DFT results

Cu3Se2S (Cmcm) by r2SCAN+rVV10 => net spin moment 0.0 μB per atom
potassium strontium tantalum oxide (KSr3TaO6) (R-3c) by r2SCAN meta-GGA => net spin moment 0.0 μB per atom